Computed values

When BaSrCu2O3 (space group P-1, No. 2) is calculated with HSE06, the mean interatomic distance between strontium and its 3 nearest neighbouring atoms is 2.422 Å.